First-principles data

Formula; Space group; System; Method; Remark; Result
β-Si3N4; -; defect pair of phosphorus on the silicon site and phosphorus on the silicon site (P(Si)–P(Si)), N↑ − N↓ equivalent to 1 μB at q = -1 and 0 μB at q = -2; HISS + one-dimensional multiphonon theory with HSE06 coupling; "it has rearranged away from the named sites; one charge is never the lowest (negative U); such values missed their lab check badly, and real capture can be far faster"; direct multiphonon capture cross-section at 300 K (electron capture at charge -1) 3.2e-19 cm²
α-Al2O3; R-3c; F on O's site next to a vacancy of O, net spin 0 μB at charge +1 and 1 μB at charge 0, in a metastable form at charge +1; HISS + one-dimensional multiphonon theory with HSE06 coupling; "from an extrapolated curve; such values missed their lab check badly, and real capture can be far faster"; direct multiphonon capture cross-section at 300 K (electron capture at charge +1) 3.6e-14 cm²
zincblende GaAs; -; defect pair of a vacancy on the gallium sublattice and a hydrogen interstitial (V(Ga)–H(i)), N↑ − N↓ equivalent to 1 μB at q = -1 and 0 μB at q = -2; r²SCAN + one-dimensional multiphonon theory with HSE06 coupling; "from an extrapolated curve; other routes probably dominate; such values missed their lab check badly, and real capture can be far faster"; direct multiphonon capture cross-section at 300 K (hole capture at charge -2) 3.5e-16 cm²
anatase (TiO2); -; aluminum on the titanium site (Al(Ti)), N↑ − N↓ equivalent to 1 μB at q = 0 and 0 μB at q = -1; DD-r²SCAN + one-dimensional multiphonon theory with HSE06 coupling; "the same atoms are lower as another defect; the host also self-traps holes; from an extrapolated curve; near or past the s-wave limit, so it only shows fast capture; such values missed their lab check badly, and real capture can be far faster"; direct multiphonon capture cross-section at 300 K (hole capture at charge -1) 6.4e-14 cm²
HfZrO4; Pc; C on O's site next to interstitial H, on the O site with 2 Hf + 1 Zr neighbours at a mean 2.11 Å, net spin 1 μB at charge 0 and 0 μB at charge -1, in a metastable form at charge -1; HISS + one-dimensional multiphonon theory with HSE06 coupling; "one charge is never the lowest (negative U); the host also self-traps holes; from an extrapolated curve; other routes probably dominate; depends on where the coupling is taken; such values missed their lab check badly, and real capture can be far faster"; direct multiphonon capture cross-section at 300 K (hole capture at charge -1) 1.1e-23 cm²
3C-SiC; -; tungsten on the silicon site (W(Si)), N↑ − N↓ equivalent to 0 μB at q = +2 and 1 μB at q = +1; HISS + one-dimensional multiphonon theory with HSE06 coupling; "from an extrapolated curve; other routes probably dominate; such values missed their lab check badly, and real capture can be far faster"; direct multiphonon capture cross-section at 300 K (electron capture at charge +2) 2.5e-23 cm²
ZnTe; F-43m; Co on Zn's site, net spin 3 μB at charge 0 and 2 μB at charge -1; HSE06 + one-dimensional multiphonon theory; "from an extrapolated curve; other routes probably dominate; such values missed their lab check badly, and real capture can be far faster"; "direct multiphonon capture cross-section at 300 K (electron capture at charge 0) 1.1e-20 cm²; direct multiphonon capture cross-section at 150 K (electron capture at charge 0) 1.6e-23 cm²; direct multiphonon capture cross-section at 450 K (electron capture at charge 0) 3.1e-19 cm²; direct multiphonon capture coefficient at 300 K (electron capture at charge 0) 3.7e-13 cm³/s; activation energy of the capture cross-section near 300 K (electron capture at charge 0) 0.24 eV"
diamond cubic Si; -; substitutional iridium atom (Ir(Si)), N↑ − N↓ equivalent to 1 μB at q = 0 and 0 μB at q = -1; HISS + one-dimensional multiphonon theory with HSE06 coupling; "from an extrapolated curve; such values missed their lab check badly, and real capture can be far faster"; direct multiphonon capture cross-section at 300 K (electron capture at charge 0) 2.6e-15 cm²
beta-Ga2O3; -; defect pair of zirconium on the gallium site and a vacancy on the gallium sublattice (Zr(Ga)–V(Ga)), Ga site of CN 4 (mean Ga–O 1.84 Å) plus Ga site of CN 6 (mean Ga–O 2.00 Å), net spin 1 μB at charge -1, 0 μB at charge -2, metastable at charges -1 and -2; HISS + one-dimensional multiphonon theory with HSE06 coupling; "one charge is never the lowest (negative U); such values missed their lab check badly, and real capture can be far faster"; direct multiphonon capture cross-section at 300 K (electron capture at charge -1) 2.4e-20 cm²
hexagonal GaN; -; defect pair of phosphorus on the nitrogen site and a hydrogen interstitial (P(N)–H(i)), μ_tot(q = 0) = 1 μB, μ_tot(q = -1) = 0 μB, q = 0 in a metastable atomic configuration; r²SCAN + one-dimensional multiphonon theory with HSE06 coupling; "one charge is never the lowest (negative U); such values missed their lab check badly, and real capture can be far faster"; direct multiphonon capture cross-section at 300 K (electron capture at charge 0) 1.2e-14 cm²
bixbyite In2O3; -; silver on the indium site (Ag(In)), In site surrounded by 6 O atoms averaging 2.18 Å away, m_tot(q = +2) = 0 μB, m_tot(q = +1) = 1 μB; DD-r²SCAN + one-dimensional multiphonon theory with HSE06 coupling; "a lower electronic state was found; from an extrapolated curve; other routes probably dominate; depends on where the coupling is taken; such values missed their lab check badly, and real capture can be far faster"; direct multiphonon capture cross-section at 300 K (electron capture at charge +2) 4e-22 cm²
w-AlN; -; defect pair of silicon on the aluminum site and a vacancy on the nitrogen sublattice (Si(Al)–V(N)), μ_tot(q = -1) = 1 μB, μ_tot(q = -2) = 0 μB, q = -2 in a metastable atomic configuration; HISS + one-dimensional multiphonon theory with HSE06 coupling; "one charge is never the lowest (negative U); depends on where the coupling is taken; such values missed their lab check badly, and real capture can be far faster"; direct multiphonon capture cross-section at 300 K (electron capture at charge -1) 9e-20 cm²
wurtzite ZnO; -; defect pair of copper on the zinc site and a vacancy on the zinc sublattice (Cu(Zn)–V(Zn)), μ_tot(q = -1) = 2 μB, μ_tot(q = -2) = 1 μB, q = -1 in a metastable atomic configuration; DD-r²SCAN + one-dimensional multiphonon theory with HSE06 coupling; "the carrier changes its orbital on the way; from an extrapolated curve; such values missed their lab check badly, and real capture can be far faster"; direct multiphonon capture cross-section at 300 K (hole capture at charge -2) 4.5e-16 cm²
monoclinic HfO2; P21/c; F on O's site next to Ti on Hf's site, on the O site with 3 Hf neighbours at a mean 2.08 Å, net spin 1 μB at charge 0 and 2 μB at charge -1; r²SCAN + one-dimensional multiphonon theory with HSE06 coupling; "from an extrapolated curve; such values missed their lab check badly, and real capture can be far faster"; direct multiphonon capture cross-section at 300 K (electron capture at charge 0) 1.2e-14 cm²
α-quartz SiO2; P3221; Tc on Si's site, net spin 3 μB at charge -2 and 4 μB at charge -3, in a metastable form at charge -2; DD-r²SCAN + one-dimensional multiphonon theory with HSE06 coupling; "an unsure charge correction; the repulsion is overstated; such values missed their lab check badly, and real capture can be far faster"; direct multiphonon capture cross-section at 300 K (electron capture at charge -2) 8e-23 cm²
cubic diamond (C); -; carbon self-interstitial (C(i)), μ_tot(q = -1) = 1 μB, μ_tot(q = -2) = 0 μB, q = -2 in a metastable atomic configuration; HISS + one-dimensional multiphonon theory with HSE06 coupling; "one charge would lose its carrier to a band; such values missed their lab check badly, and real capture can be far faster"; direct multiphonon capture cross-section at 300 K (electron capture at charge -1) 7.4e-20 cm²
zincblende InP; F-43m; tungsten on the indium site (W(In)), N↑ − N↓ equivalent to 2 μB at q = +1 and 1 μB at q = 0; r²SCAN + one-dimensional multiphonon theory with HSE06 coupling; "other routes probably dominate; such values missed their lab check badly, and real capture can be far faster"; direct multiphonon capture cross-section at 300 K (electron capture at charge +1) 2.1e-20 cm²
tetragonal SrTiO3; -; copper on the titanium site (Cu(Ti)), N↑ − N↓ equivalent to 1 μB at q = +2 and 0 μB at q = +1; DD-r²SCAN + one-dimensional multiphonon theory with HSE06 coupling; "a lower electronic state was found; depends on the cell's size; may include a distortion of the host itself; from an extrapolated curve; other routes probably dominate; such values missed their lab check badly, and real capture can be far faster"; direct multiphonon capture cross-section at 300 K (hole capture at charge +1) 4.5e-17 cm²
InGaZnO4; P2/m; defect pair of tungsten on the indium site and a vacancy on the gallium sublattice (W(In)–V(Ga)), cations ordered, In site, first shell of 6 O with mean distance 2.19 Å, m_tot = 0 μB at q = 0 and 1 μB at q = -1, metastable (not lowest-energy) state at q = 0; r²SCAN + one-dimensional multiphonon theory with HSE06 coupling; "the same atoms are lower as another defect; one charge would lose its carrier to a band; other routes probably dominate; such values missed their lab check badly, and real capture can be far faster"; direct multiphonon capture cross-section at 300 K (hole capture at charge -1) 6.7e-20 cm²
monoclinic ZrO2; P21/c; Au on Zr's site, net spin 1 μB at charge -2 and 0 μB at charge -3, in a metastable form at charge -3; r²SCAN + one-dimensional multiphonon theory with HSE06 coupling; "depends on where the coupling is taken; such values missed their lab check badly, and real capture can be far faster"; direct multiphonon capture cross-section at 300 K (electron capture at charge -2) 2.2e-17 cm²
rhombohedral LaAlO3; R-3c; Co on Al's site, net spin 3 μB at charge -1 and 2 μB at charge -2; r²SCAN + one-dimensional multiphonon theory with HSE06 coupling; "depends on where the coupling is taken; such values missed their lab check badly, and real capture can be far faster"; direct multiphonon capture cross-section at 300 K (electron capture at charge -1) 4.2e-19 cm²
zincblende Si0.5Ge0.5; -; defect pair of boron on the germanium site and a vacancy on the germanium sublattice (B(Ge)–V(Ge)), ordered alloy, total magnetic moment 1 μB for q = 0 and 0 μB for q = -1; DD-r²SCAN + one-dimensional multiphonon theory with HSE06 coupling; "the same atoms are lower as another defect; the spin is unsure; a lower electronic state was found; from an extrapolated curve; near or past the s-wave limit, so it only shows fast capture; such values missed their lab check badly, and real capture can be far faster"; direct multiphonon capture cross-section at 300 K (hole capture at charge -1) 2.2e-13 cm²